Simulation summary

crystal & space group & system & method & result \\
\hline
tetragonal YScSe2 & P4/mmm, no. 123 & - & PET-OMat-S (machine-learned potential) & mean atomic volume 22.5 Å³ per atom \\
hexagonal KInO2 & P63/mmc, no. 194 & (11-20) biaxial strain, ε = +2% & DFT-r2SCAN & lattice strain perpendicular to the (11-20) planes -1.151 % \\